DFT results

According to PBEsol, with HSE06's band energies, hexagonal WMoSe2S2 in P-6m2 (carriers: holes) has a hole mobility from full matrix elements, along the best axis of 920 cm²/(V s), a hole mobility in the basal plane of 920 cm²/(V s), a hole mobility along c, where the crystal is tetragonal, trigonal or hexagonal of 200 cm²/(V s), a weighted hole mobility, the mobility times the density-of-states mass to the power 3/2 of 580 cm²/(V s), a momentum relaxation time of holes of 240 fs and a size of the Seebeck coefficient with 10¹⁸ holes per cm³, by that model of 430 μV/K.

According to Boltzmann equation in r2SCAN, with Ag's mass set to 63.5, monoclinic AgAs2 in P21/c (temperature: 300, mass of: Ag, mass: 63.5) has a mean lattice thermal conductivity at 300 K by the Boltzmann equation in r2SCAN, with one element's mass changed of 1.21 W/(m K), a lattice thermal conductivity in its best direction at 300 K by the Boltzmann equation in r2SCAN, with one element's mass changed of 1.57 W/(m K), a lattice thermal conductivity in its worst direction at 300 K by the Boltzmann equation in r2SCAN, with one element's mass changed of 0.92 W/(m K), a ratio of the best direction's lattice thermal conductivity to the worst's at 300 K by the Boltzmann equation in r2SCAN, with one element's mass changed of 1.70, a mean lattice thermal conductivity with one isotope of each element at 300 K by the Boltzmann equation in r2SCAN, with one element's mass changed of 1.21 W/(m K) and a mean width of the phonons, as a share of their frequency, at 300 K by the Boltzmann equation in r2SCAN, with one element's mass changed of 6.16 %.

According to r2SCAN, layered perovskite Sr2MoO4 in I4/mmm has a bulk modulus of 145 GPa.

At the r2SCAN level, the (101) surface of monoclinic Pt2SnO6 in P2/m shows a surface energy of 0.4 J/m2.

According to r2SCAN, monoclinic Y4NbN5 in C2/m has a bulk modulus of 191 GPa.

At the r2SCAN level, orthorhombic AgCdGaTeSe2 in C2221 shows a density of 5.68 g/cm³, an energy above competing phases of 23 meV/atom and a cohesive energy of 2.89 eV/atom.

At the linear response in r2SCAN level, hexagonal Mg3B5C in P-6m2 (spin-orbit: if heavy) shows an electron-phonon coupling λ in r2SCAN, with any correction for spin-orbit coupling of 0.50.

At the r2SCANh level, tetragonal Cd2SnSiP4 in I-4 shows a formation energy of -0.2 eV/atom.

According to PBEsol, harmonic, orthorhombic La2CuSbS5 in Pnma has a lowest optical phonon at Γ (negative if imaginary) by PBEsol of -5 cm⁻¹, a highest phonon at Γ without the LO shift by PBEsol of 338 cm⁻¹, a lowest phonon among the waves that double the cell (negative if imaginary) by PBEsol of 10 cm⁻¹ and a top of the phonon spectrum by PBEsol of 342 cm⁻¹.

At the r2SCAN+D4, for the best-conducting or the mean polarisation level, trigonal AgTe2 in P-3m1 (wavelength: 633, thickness: 10) shows an energy of the lowest plasmon for the best-conducting or the mean polarisation of 7.01 eV.

According to r2SCAN+U, orthorhombic MnVSiO4 in Imma (temperature: 300) (remark: without scattering by spins) has a lattice thermal conductivity in its best direction at 300 K by the Boltzmann equation in r2SCAN+U of 15.76 W/(m K), a mean lattice thermal conductivity with one isotope of each element at 300 K by the Boltzmann equation in r2SCAN+U of 14.58 W/(m K), a lattice thermal conductivity along a at 300 K by the Boltzmann equation in r2SCAN+U of 15.76 W/(m K), a lattice thermal conductivity along b at 300 K by the Boltzmann equation in r2SCAN+U of 15.04 W/(m K) and a lattice thermal conductivity along c at 300 K by the Boltzmann equation in r2SCAN+U of 12.90 W/(m K).

According to r2SCAN, rhombohedral Ni10Si3O16 in R-3m has a bulk modulus of 210 GPa.